Computed values

Calculations on the reaction [C2H5S]* + HfCp(NMe2)3 → NMe2* + [C2H5S]Hf(C5H5)(NMe2)2 (HfCp(NMe2)3 = (cyclopentadienyl)tris(dimethylamido)hafnium) at a full inhibitor layer of ethanethiol (bound by EtSH → C2H5S* + ½ H2; 6.1 per nm²), less one molecule per cell, on Cu(111) (clean surface) (1.48 nm² supercell) with r2SCAN+rVV10 (remark: not checked against measurements; from a constrained structure, not a true saddle) yield a transition-state energy (relative to the separated reactants) of 1.85 eV and an activation barrier (from the adsorbed state) of 2.63 eV.

With r2SCAN+rVV10, we obtain for the reaction Ru(tmm)(CO)3 → C7H5O3Ru* + H* (by C-H scission; Ru(tmm)(CO)3 = tricarbonyl(trimethylenemethane)ruthenium) at a full inhibitor layer of butanethiol (bound by BuSH → C4H9S* + ½ H2; 6.1 per nm²) on Co(0001) (clean surface) (1.47 nm² supercell) (remark: not checked against measurements; the inhibitors move aside, over an unknown barrier; the top may be a constrained point on the way into the layer) a transition-state energy (relative to the separated reactants) of 6.27 eV and a shift of the transition-state energy by the inhibitor (inhibited less uninhibited surface, each at its best site) of 8.66 eV.

Calculations on the reaction Hf(OtBu)4 → Hf(OtBu)3* + OtBu* (Hf(OtBu)4 = tetrakis(tert-butoxo)hafnium) at a full inhibitor layer of pyridine (bound by pyridine → pyridine*; 2.5 per nm²), less one molecule per cell, on Ru(0001) (clean surface) (1.57 nm² supercell) with optB88-vdW//r2SCAN+rVV10 (remark: not checked against measurements; from a constrained structure, not a true saddle) yield a transition-state energy (relative to the separated reactants) of -0.28 eV, an activation barrier (from the adsorbed state) of 0.95 eV and a shift of the transition-state energy by the inhibitor (inhibited less uninhibited surface, each at its best site) of 1.65 eV.

Calculations on the reaction B-O + H2O → B-OH + H-O of one molecule with one B-O bond in borosilicate glass with four B to 15 Si (modelled as Si30B8O72) (at one 1.36 Å bond picked as typical, with the attacked B bonded to 3 O, and the leaving O to 1 B and 1 Si at an angle of 125° to the bond) with r2SCAN on r2SCAN+rVV10 geometries (remark: barely checked against measurements; the glass is a bond-switching model; probably about 0.2 eV too low, to judge by coupled cluster on molecules) yield a transition-state energy (relative to the free gas and the empty glass) of 0.84 eV and an activation barrier (from the molecule's lowest state beside the bond) of 1.11 eV.

With r2SCAN+rVV10, we obtain for the reaction O-H* + WCl5 → O-WCl4* + HCl at a full inhibitor layer of (dimethylamino)trimethylsilane (bound by SiMe3(NMe2) + H* → SiC3H9* + C2H7N; 2.7 per nm²), less one molecule per cell, on a-Al2O3 with a surface OH coverage of 7.2 per nm² (1.11 nm² supercell) (remark: not checked against measurements; an unconfirmed saddle; one patch of a glass that a learned potential made; the slab has a lower form) a transition-state energy (relative to the separated reactants) of -1.27 eV, an activation barrier (from the adsorbed state) of 0.33 eV and a shift of the transition-state energy by the inhibitor (inhibited less uninhibited surface, each at its best site) of 0.14 eV.

Calculations on the reaction Si-CH3 + H2 → Si-H + CH4 of one molecule with one Si-CH3 bond in amorphous organosilicate dielectric (SiCOH) containing one -CH3 group per silicon atom (simulated as Si22C22O33H66) (minimum over the sampled bonds of this type) with r2SCAN on r2SCAN+rVV10 geometries (remark: barely checked against measurements; the glass is a bond-switching model; probably about 0.2 eV too low, to judge by coupled cluster on molecules) yield a transition-state energy (relative to the free gas and the empty glass) of 2.86 eV.

With optB88-vdW//r2SCAN+rVV10, we obtain for the reaction Mo(C6H6)2 → C12H11Mo* + H* (by C-H scission) at a full inhibitor layer of butanethiol (bound by BuSH → C4H9* + S* + ½ H2; 2.7 per nm²) on W(110) (clean surface) (1.48 nm² supercell) (remark: not checked against measurements; a structure isn't fully relaxed; from a constrained structure, not a true saddle; the inhibitors move aside, over an unknown barrier; the top may be a constrained point on the way into the layer; the true top may be higher) a transition-state energy (relative to the separated reactants) of 0.84 eV and a shift of the transition-state energy by the inhibitor (inhibited less uninhibited surface, each at its best site) of 3.71 eV.

Calculations on the reaction O-H* + Hf(NMe2)4 → O-Hf(NMe2)3* + HNMe2 (Hf(NMe2)4 = tetrakis(dimethylamido)hafnium) at a full inhibitor layer of 1,3-dimethylimidazol-2-ylidene (bound by IMe + H* → C5H9N2*; 0.7 per nm²) on a-SiO2 with a surface OH coverage of 4.1 per nm² (1.45 nm² supercell) with ωB97M-V//r2SCAN+rVV10 (remark: not checked against measurements; from a constrained structure, not a true saddle; one patch of a glass that a learned potential made; the slab has a lower form) yield a transition-state energy (relative to the separated reactants) of -0.93 eV and an activation barrier (from the adsorbed state) of 0.54 eV.

Calculations on the reaction O-[C3H9Si]* + MoCl5 → O-MoCl4* + [C3H9Si]Cl at a full inhibitor layer of (dimethylamino)trimethylsilane (bound by SiMe3(NMe2) + H* → SiC3H9* + C2H7N; 2.5 per nm²) on disordered RuO2 layer on Ru(0001), with 3.8 OH per nm² (a model of ruthenium's native oxide) (1.57 nm² cell) with r2SCAN+rVV10 (remark: not checked against measurements; from a constrained structure, not a true saddle; one patch of a glass that a learned potential made; other bonds change too) yield a transition-state energy (relative to the separated reactants) of 1.34 eV and an activation barrier (from the adsorbed state) of 2.06 eV.

With HSE06-D3(BJ)//r2SCAN+rVV10, we obtain for the reaction O-H* + Ru(EtCp)2 → O-Ru(EtCp)* + EtCpH (Ru(EtCp)2 = bis(ethylcyclopentadienyl)ruthenium) at a full inhibitor layer of trimethoxy(propyl)silane (bound by Si(nPr)(OMe)3 + H* → SiC5H13O2* + CH4O; 2.5 per nm²), less one molecule per cell, on a-HfO2 with a surface OH coverage of 6.7 per nm² (1.19 nm² supercell) (remark: not checked against measurements; a surface atom is drawn up, over an unknown barrier; an unconfirmed saddle; one patch of a glass that a learned potential made) a transition-state energy (relative to the separated reactants) of 2.47 eV, an activation barrier (from the adsorbed state) of 3.59 eV and a shift of the transition-state energy by the inhibitor (inhibited less uninhibited surface, each at its best site) of 1.74 eV.

Calculations on the reaction Si-H + H2O → Si-OH + H2 of one molecule with one Si-H bond in SiN:H (amorphous, H content 20 at.%, model Si44N62H26) (at one Si–H bond of length 1.48 Å chosen for a low saddle-point energy, with nearest neighbours 1 H and 3 N for the attacked atom and 1 Si for the leaving atom) with r2SCAN on r2SCAN+rVV10 geometries (remark: barely checked against measurements; the glass is a bond-switching model; other bonds change too; probably about 0.2 eV too low, to judge by coupled cluster on molecules) yield a transition-state energy (relative to the free gas and the empty glass) of 1.09 eV and an activation barrier (from the molecule's lowest state beside the bond) of 1.71 eV.

With rev-vdW-DF2//r2SCAN+rVV10, we obtain for the reaction MoO2Cl2 → MoOCl2* + O* at a full inhibitor layer of thiophene (bound by thiophene → C4H4S*; 2.6 per nm²) on Mo(110) (clean surface) (1.54 nm² supercell) (remark: not checked against measurements) a transition-state energy (relative to the separated reactants) of -1.11 eV, an activation barrier (from the adsorbed state) of 0.78 eV, a shift of the transition-state energy by the inhibitor (inhibited less uninhibited surface, each at its best site) of 3.54 eV and a reaction energy (from the separated reactants to the adsorbed products) of -1.14 eV.

Calculations on the reaction N-H* + HfCl4 → N-HfCl3* + HCl on NH2/OH/NH-terminated amorphous Si2N2O (1.7, 3.4 and 3.4 groups/nm², respectively) (1.18 nm² supercell) with r2SCAN+rVV10 (remark: this method missed its lab check on barriers; a lower path may exist; its edge-sharing tetrahedra may be unusually reactive; one patch of a glass that a learned potential made; the slab has a lower form) yield a transition-state energy (relative to the separated reactants) of -0.27 eV.

With r2SCAN+rVV10, we obtain for the reaction Ru(EtCp)2 → C14H17Ru* + H* (by C-H scission; Ru(EtCp)2 = bis(ethylcyclopentadienyl)ruthenium) on bare WC(0001), ending in W (0.88 nm² cell) (remark: this method missed its lab check on barriers; crowded by its periodic images) a transition-state energy (relative to the separated reactants) of -2.66 eV.

With r2SCAN+rVV10, we obtain for the reaction O-H* + MoO2Cl2 → O-MoO2Cl* + HCl (first ligand exchange) on hydroxylated bixbyite In2O3(111) surface with a bridging OH density of 3.4 nm⁻² (1.78 nm² surface cell) (remark: this method missed its lab check on barriers) a transition-state energy (relative to the separated reactants) of -1.30 eV and a reverse barrier (from the adsorbed products) of 0.15 eV.

With optB88-vdW//r2SCAN+rVV10, we obtain for the reaction [C2H3O2]H* + Ru(EtCp)2 → [C2H3O2]Ru(EtCp)* + EtCpH (Ru(EtCp)2 = bis(ethylcyclopentadienyl)ruthenium) at a full inhibitor layer of acetic acid (bound by AcOH + OH* → C2H3O2* + H2O; 3.9 per nm²), less one molecule per cell, on amorphous Ta2O5 with 4.7 OH per nm² (1.27 nm² cell) (remark: not checked against measurements; from a constrained structure, not a true saddle; one patch of a glass that a learned potential made; the slab has a lower form) a transition-state energy (relative to the separated reactants) of 0.67 eV and an activation barrier (from the adsorbed state) of 2.37 eV.